When oxygen vacancy (V_O) close to the interface between amorphous SiO2 and amorphous InGaZnO4 (model 2) (2-coordinated site (all Si) in a-SiO2, 5.7 Å away from interface 2, E_F at the top of the a-InGaZnO4 valence band, μ set by molecular O2) is calculated with DFT (r2SCAN) (remark: one site in one model; not checked against measurements), the ΔE_f, charge state +2 is 2.43 eV and the ΔE_f, charge state 0 is 5.93 eV.